With PBEsol, we obtain for AsBrCaHf (space group Pmm2) (in the CaTiAsBr lattice) a calculated E_gap of 0.00 eV.
Calculations on HfO6Sr2Ta (space group P4/mmm) with vdW-DF-cx (remark: doubtful: it includes the strain energy of another functional's geometry) yield a ΔEf of -3.48 eV per atom.
With PBE0@PBE, we obtain for GaN (space group Fmm2) a calculated E_gap of 2.59 eV. In the lab, GaN (P63mc) shows a band gap of 3.39 eV (bulk).
Calculations on WTiO4 (space group Cmmm) with PBE yield a ΔEf of -2.44 eV per atom.
Calculations on Mo2Se7TeW2 (space group Cm) with rVV10 yield a cell volume per atom of 22.1 Å^3/atom.
With SCAN, we obtain for As2CdPb (space group P-4m2) (remark: doubtful) a density of states within about 0.2 eV of the Fermi energy of 0.136 states/eV per atom.
With PBEsol, we obtain for B2 FeRh (space group Pm-3m) an incompressibility of 224 GPa.
With rev-vdW-DF2, we obtain for V2WMoSe8 (space group P-6m2) a density of states within about 0.4 eV of the Fermi energy of 0.313 states/eV per atom, a spin polarization near EF of -17.41 % and a maximum site-projected spin moment of 0.827 μ_B.
Calculations on Co2NiRuSi8 (space group Cmmm) (+1% biaxial strain parallel to (001)) with GFN1-xTB (tight binding) (remark: doubtful: it relaxed to a cell whose proportions differ from the given one's by over 8%) yield a total energy per atom referenced to zero strain of 1.450 meV atom⁻¹ and an average in-plane stress (tensile positive) of 1.505 GPa.
Calculations on Rb2CaH4 (space group I4/mmm) with r2SCAN yield an electron band mass of 0.78 m_e.
Calculations on an atomically thin sheet of CuS with LDA yield a vacuum work function of 6.02 eV.
With PBEsol, we obtain for rock-salt MgSe (space group Fm-3m) (+2.4% biaxial strain in the (111) plane) a calculated E_gap of 1.47 eV. Experimentally, unstrained MgSe (zinc blende, F-43m) has a band gap of 4.05 eV (300 K).
With r2SCAN, we obtain for N2TiZr (space group P4/mmm) a density of states within about 0.2 eV of the Fermi energy of 0.423 states/eV per atom and a mean Fermi velocity ⟨vF⟩ of 7.201 10⁵ m/s.
With LDA, we obtain for Sn (space group Cmmm) a mean Fermi velocity ⟨vF⟩ of 13.86 10⁵ m/s.
Calculations on Y2O2Se (space group P-3m1) (+1% uniaxial strain along [0001]) with SevenNet-l3i5 (machine-learned potential) yield a total energy per atom referenced to zero strain of 0.757 meV atom⁻¹ and an axial stress under uniaxial loading (tensile positive) of 1.369 GPa.
Calculations on AlAsNi2 (space group Pmc21) (-3% biaxial strain parallel to (010)) with PBE yield a density of states within about 0.2 eV of the Fermi energy of 0.387 states/eV per atom, a total energy per atom referenced to zero strain of 14.38 meV atom⁻¹ and an average in-plane stress (tensile positive) of -5.737 GPa.
With LDA, we obtain for NiCoIn (space group P3m1) a ΔEf of 0.05 eV per atom.
Calculations on KO2STa (space group P4mm) with PET-OMat-S (machine-learned potential) yield a cell volume per atom of 18.9 Å^3/atom.
Calculations on CrCs4F12Pt (space group R-3m) with HSE06 yield a magnetization M of 0.11 μ_B/atom.
With PET-MAD-S 1.6 (machine-learned potential), we obtain for TiTa2NbC4 (space group C2/m) an incompressibility of 245 GPa.
Calculations on AlNbO4 (space group P21) with PBE yield a ΔEf of -2.67 eV per atom.
Calculations on LuNbO4 (space group Pmc21) with PBE (remark: doubtful) yield a hole effective mass (harmonic mean over directions) of 3.823 m_e.
With PW91, we obtain for CMg2Na2Se (space group Pmm2) a cell volume per atom of 22.7 Å^3/atom.
Calculations on Cd4Te3Se (space group P-43m) with PET-OMAD-S (machine-learned potential) yield a cell volume per atom of 32.7 Å^3/atom.